Computed values

## bare Cu(111) versus amorphous SiO2 with 4.1 OH per nm², initial uptake of RuO4 after the inhibitor trimethoxy(phenyl)silane (100 Pa; a layer with a one-molecule gap in each cell wherever it stays), precursor at 10 Pa
transition-state theory on optB88-vdW//r2SCAN+rVV10 (no better than guessing on published processes) results
remark: r2SCAN+rVV10 missed its lab check on sticking probabilities; first steps on ideal surfaces, not a film's selectivity; one patch of a glass that a learned potential made; the slab has a lower form; this approach missed its lab check on selectivity; uptake on Cu(111) may be too high
log10 of the uptake rate ratio of Cu(111) to SiO2 at 250 °C: 7.8
log10 of the uptake rate ratio of Cu(111) to SiO2 at 350 °C: 7.1